Calculated properties

Formula & Space group & Case & Method & Result \\
\hline
CrTaN$_{2}$ & No. 166 & - & PET-OMat-S (machine-learned potential) & elastic stiffness coefficient c$_{44}$ 151.3 GPa; Hill-averaged Poisson ratio 0.327; polycrystalline longitudinal sound velocity 6.176 km/s; polycrystalline transverse sound velocity 3.131 km/s; elastic-constant Debye temperature T$_{D}$ 490.5 K \\
TeBr2 & P42/mnm & on the lattice of TeI2 & r2SCAN+D3(BJ) & hole conductivity effective mass (directional harmonic mean) 1.496 mₑ \\